Calculated properties

r2SCAN shifted to the HSE06 gap predicts that corundum-type Mg4Ta2O9 has a long-wavelength refractive index of 1.89, an electronic part of the relative permittivity (εel) of 3.59, a refractive index at 589 nm of 1.92, an optical birefringence (λ → ∞) of 0.057, a Δn(589 nm) of 0.061 and an Abbe coefficient of 45.
r2SCAN+rVV10 predicts that Pd2SnTe3 (space group No. 164) has an abs. cross section per particle volume (small sphere in water, 400–700 nm) of 15 μm²/μm³ and an abs. cross section per particle volume (small sphere in water, 700–1350 nm) of 3.6 μm²/μm³.
r2SCAN+U gives Ac2AgNiO6 (space group No. 14) a Ni–O nearest-neighbor distance of 1.94 angstrom, an Ag–O nearest-neighbor distance of 2.06 angstrom and an Ac–O nearest-neighbor distance of 2.55 angstrom.
DFT (r2SCAN) gives MoMn2B4 (space group No. 71) a CIELAB lightness L* of 78, an a* of 0.00, a b* value of 2 and a chroma C* of 2.
DFT (r2SCAN) gives Ti8CN2 (space group C2/m) an elastic modulus c46 of -6.4 GPa.
DFT (r2SCAN) gives Li3Ga(BO3)2 (space group No. 2) a 2p orbital population per O atom (occupied states) of 5.0 and a band center ε_2p − E_VBM of occupied O states of -2.60 eV.
DFT (r2SCAN) predicts that tetragonal Mn2Sb (space group P4/nmm) has a CIELAB lightness L* of 73, an a* of 0.00, a b* value of 3 and a chroma C* of 3.
DFT (r2SCAN) gives MgPdIn2 (space group Cmcm) a ρλ product along the least favorable axis of 15.4 ×10⁻¹⁶ Ω m².